HSE06 hybrid DFT gives hafnium-site cadmium in monoclinic hafnia (charge -1, spin 1/2, about C1 symmetry, nucleus: O with 2 Hf at 2.08 to 2.13 Å, 1 O at 2.39 Å and 1 Cd at 2.46 Å, with the most spin) (remark: this charge is never the stable one) an isotropic ¹⁷O hyperfine coupling a of -44.0 MHz, an axial ¹⁷O hyperfine coupling b (A∥ = a + 2b) of -110 MHz, a quadrupole coupling eQVzz/h of ¹⁷O of -13.0 MHz, a field-gradient asymmetry η of 0.31, a net spin on the atom (in its Voronoi cell) of 0.711 electrons and a net s spin on the atom (in its PAW sphere) of 0.011 electrons.